Computed values

crystal & symmetry & theory & result \\
\hline
TlNbO₃ & R-3 & r2SCAN+U+rVV10, averaged at 300 K & average hole effective mass 0.75 m₀ \\
NaAsF6 & Cm & r²SCAN & energy relative to competing phases 23 meV per atom \\
CaPdN & P4/nmm & r2SCAN+rVV10, from the Fermi surface & mean plasma frequency 2.24 eV \\
NbO2(OCN) & P21 & r2SCAN+rVV10 & frequency of the lowest-lying optical mode 37 cm^-1; top of the phonon spectrum at Γ with the LO–TO correction applied 2342 cm^-1; combined spectral width of the hyperbolic regions 667 cm^-1 \\
Sr₂H₂Se & I4/mmm & r²SCAN & total magnetic moment per atom 0.0 μ_B/atom \\
HgTl₃Bi & R3m & r2SCAN+rVV10 & crystallographic density D_x 11.71 g cm⁻³; energy relative to competing phases 38 meV per atom; E_coh 2.07 eV per atom; density of states at the Fermi energy 0.39 per eV per atom \\
Na₄BaSbP & R3m & r²SCAN & total magnetic moment per atom 0.0 μ_B/atom \\
SrC₄O₄ & I-4m2 & r²SCAN & E_f -1.1 eV per atom \\